Crystal, Symmetry, Case, Functional, Mean distance to the nearest neighbour [Å], Shortest distance from Si to its first shell of neighbours [Å], Longest distance from Si to its first shell of neighbours [Å]
PbSi4C5, "R3m, no. 160", "+2.4% biaxial strain in the (0001) plane, other dimensions held", DFT-PBE, 1.929, 1.854, 1.996